DFT results

alpha-CF4 (space group C2/c), at 1.5 GPa
functional: HSE06+D3
computed band gap: 12.19 eV

C$_6$H$_6$N$_2$O$_4$S (space group Cc), 4.5 GPa
functional: GLLB-SC
remark: doubtful
mean electron mass: 5.21 electron masses